Simulation summary

compound, symmetry, system, theory, remark, result, expt.
Mn2CoFe, "F-43m, #216", +1% biaxial strain in the (111) plane, DFT (PBE), -, calculated band gap 0.00 eV, -
ordered AlP0.8As0.2, "R3m, #160", -, DFT (PBEsol), -, formation energy per atom -0.55 eV per atom, -
AlGa7P3As5, "Pm, #6", -1% biaxial strain in the (001) plane, DFT (PBEsol), -, calculated minimum direct energy gap 1.007 eV, -
HgPb4S4Se, "Cm, #8", -, PET-OMat-S (machine-learned potential), -, mean atomic volume 28.7 Å³ per atom, -
L12 NiAu3, -, at 6 GPa, r2SCAN meta-GGA, -, avg. Fermi velocity vF 5.260 10⁵ m/s, -
titanium aluminide, "P-6m2, #187", +1% biaxial strain in the (0001) plane, DFT (PBE), without LO-TO splitting, highest-frequency Γ mode without LO–TO splitting 337 cm-1, -
Li4AsH, "I4_1/a, #88", -2.25% uniaxial strain along [001], r2SCAN+D3(BJ)-ATM, -, low-frequency dielectric constant 17.1, -
α-iron disilicide, -, -, DFT (PBEsol), -, unit-cell parameter a 2.678 angstrom; c 5.109 angstrom; crystal density 5.075 g/cm3; average nearest-neighbor distance ⟨dNN⟩ 2.337 angstrom, "a = 2.69, c = 5.08 Å (ferdisilicite, tetragonal), density = 4.79 g/cm³ (tetragonal)"
AlZr2, "I4/mcm, #140", -1% biaxial strain in the (001) plane, DFT (PBE), -, density of states within about 0.2 eV of the Fermi energy 1.079 states/eV per atom, -
W2Zr3Si3, "P6_3/mcm, #193", -, DFT (PBE), -, formation energy per atom -0.65 eV per atom, -
GaIn3Te2Se2, "C2, #5", -2.4% uniaxial strain along [001], r2SCAN meta-GGA, -, distance from indium to the furthest atom in its first coordination sphere 4.647 angstrom; average transverse strain 1.009 %, -
antimony, "P4/mmm, #123", -, DFT (PBE), doubtful, density of states within about 0.4 eV of the Fermi energy 0.586 states/eV per atom; total energy with respect to the Pm-3m structure -5.94 meV/atom, -
MoHfLi2O6, "C2, #5", -, PET-OMAD-S (machine-learned potential), without LO-TO splitting, highest-frequency Γ mode without LO–TO splitting 745 cm-1, -
Al2CuRu, "Cmmm, #65", -, DFT (PBEsol), -, formation energy per atom -0.51 eV per atom, -
cuprous aluminum tetrachloride, "P2/m, #10", "+2.4% uniaxial strain along [100], other dimensions held", r2SCAN meta-GGA, doubtful: it includes the strain energy of another functional's geometry, ΔE vs. the undeformed cell -2.005 meV/atom, -
magnesite (magnesium carbonate), "R-3c, #167", +1.2% uniaxial strain along [11-20], DFT (PBE), -, ΔE vs. the undeformed cell 0.749 meV/atom; stress along the uniaxial loading direction (positive for tension) 2.363 GPa, -
Al3AgLi2O6, "C2/m, #12", -0.8% biaxial strain in the (001) plane, DFT (PBE), doubtful, harmonic average of the effective mass of holes over crystal directions 3.528 m_e, -
In2GaP3, Imm2, +4.5% shear strain between [010] and [001], MACE-MPA-0 (machine-learned potential), -, lowest zone-centre optic mode frequency (negative when imaginary) 73.63 cm-1, -
indium monoselenide, "I4/mcm, #140", -2% uniaxial strain along [001], DFT (PBEsol), -, ΔE vs. the undeformed cell 2.261 meV/atom; stress along the uniaxial loading direction (positive for tension) -1.364 GPa, -
Zn2La, "P6/mmm, #191", +0.75% shear strain between [1-100] and [0001], PBE+D3, -, density of states within about 0.2 eV of the Fermi energy 0.844 states/eV per atom; avg. Fermi velocity vF 3.983 10⁵ m/s; ΔE vs. the undeformed cell 0.071 meV/atom; σ_shear 0.148 GPa, -
VBiS4, "P2/m, #10", -, PBE+D3(BJ), doubtful, maximum spin magnetic moment on a single atom 0.180 μB, -
MnPtP, F-43m, -, r2SCAN meta-GGA, -, density of states within about 0.2 eV of the Fermi energy 0.351 states/eV per atom; avg. Fermi velocity vF 5.752 10⁵ m/s; DOS spin polarization near EF 77.06 %; maximum spin magnetic moment on a single atom 3.976 μB, -
YScN2, "P3m1, #156", -, MACE-MPA-0 (machine-learned potential), doubtful, lowest zone-centre optic mode frequency (negative when imaginary) 47.41 cm-1, -
ScB4N5, R3m, -, r2SCAN meta-GGA, -, harmonic average of the effective mass of holes over crystal directions 0.718 m_e, -
thallium bromide, "Pm-3m, #221", on the lattice of TlCl, HSE06@PBE, -, calculated minimum direct energy gap 1.849 eV, "unstrained TlBr (CsCl structure, Pm-3m): smallest direct gap = 3.02 eV (4.2 K, X6+ to X6-)"
GaZnAgAs2, "P2/m, #10", -, DFT (PBE), -, density of states within about 0.2 eV of the Fermi energy 0.341 states/eV per atom, -
AgKGeS3, "P2_1, #4", -, PET-MAD-S 1.6 (machine-learned potential), -, mean atomic volume 25.5 Å³ per atom, -
IrCoRuSi6, "Imm2, #44", -, DFT (PBE), -, mean atomic volume 14.3 Å³ per atom, -
Mn2LiNaSe4, "Pm, #6", -, DFT (PBEsol), doubtful: it includes the strain energy of another functional's geometry, formation energy per atom -0.46 eV per atom, -
PbSiCSn, "R3m, #160", at 3 GPa, WC, -, mean atomic volume 19.8 Å³ per atom, -
Al2CoTi, "Fm-3m, #225", on the lattice of FeCoAl2, DFT (PBE), -, maximum spin magnetic moment on a single atom 0.619 μB, -
Al4P2AsSb, Pmm2, +1.5% uniaxial strain along [001], GFN1-xTB (tight binding), -, mean atomic volume 22.3 Å³ per atom, -